r²SCAN+rVV10 gives Ba3GeO (space group Pbcm, No. 57) an elongation of the crystal's equilibrium form of 1.01, a flatness of the equilibrium crystal shape of 1.03, a ⟨γ⟩_Wulff of 0.63 J/m2, an E_form (5 nm NP) of -1.406 eV atom⁻¹ and an equilibrium crystal shape (ECS) sphericity Ψ of 0.92. r2SCAN gives SnTa2ZrC2 (space group R-3m, No. 166) an elongation of the crystal's equilibrium form of 1, a flatness of the equilibrium crystal shape of 2.54, a dominant facet family's share of the equilibrium crystal shape (ECS) area of 52 %, a ⟨γ⟩_Wulff of 1.02 J/m2, an E_form (5 nm NP) of -0.499 eV atom⁻¹ and an equilibrium crystal shape (ECS) sphericity Ψ of 0.74. r2SCAN predicts that Ta2CsO5F (space group P41212, No. 92) (remark: with most of the surface rearranged) has an elongation of the crystal's equilibrium form of 1.01, a flatness of the equilibrium crystal shape of 1, a dominant facet family's share of the equilibrium crystal shape (ECS) area of 36 %, a ⟨γ⟩_Wulff of 0.93 J/m2, an E_form (5 nm NP) of -3.037 eV atom⁻¹ and an equilibrium crystal shape (ECS) sphericity Ψ of 0.96. r2SCAN gives Ni4ScThLa2 (space group Pm, No. 6) an elongation of the crystal's equilibrium form of 1.11, a flatness of the equilibrium crystal shape of 1.05, a dominant facet family's share of the equilibrium crystal shape (ECS) area of 17 %, a ⟨γ⟩_Wulff of 1.12 J/m2, an E_form (5 nm NP) of -0.144 eV atom⁻¹ and an equilibrium crystal shape (ECS) sphericity Ψ of 0.95.